## baddeleyite-type hafnia, pair made of substitutional fluorine on the oxygen site and a hydrogen interstitial defect, charge -1, spin 1/2, on the O site with 3 Hf at a mean 2.08 Å, about C1 symmetry, nucleus: Hf with 7 O at 2.07 to 2.30 Å, 3.25 Å from the atom with the most spin
r2SCAN on HSE06 geometries results
remark: hardly checked against measurements for such a metal; this charge is never the stable one; the orbital term is left out, and may be large; the isotropic part lacks core polarization
¹⁷⁷Hf Fermi contact hyperfine interaction: -18.8 MHz
dipolar ¹⁷⁷Hf hyperfine coupling constant T (A∥ = a$_{iso}$ + 2T): 4.59 MHz

## HZO (HfZrO$_4$) (space group Pc, No. 7), substitutional aluminum on the hafnium site, polar orthorhombic phase, Hf and Zr in alternate (001) planes, charge 0, spin 1/2, about C1 symmetry, nucleus: Hf with 7 O at 2.01 to 2.44 Å, 2.44 Å from the atom with the most spin
DD-PBE0 on HSE06 geometries results
remark: a lower, rearranged state exists; the isotropic part lacks core polarization
¹⁷⁷Hf Fermi contact hyperfine interaction: -10.1 MHz
dipolar ¹⁷⁷Hf hyperfine coupling constant T (A∥ = a$_{iso}$ + 2T): -0.27 MHz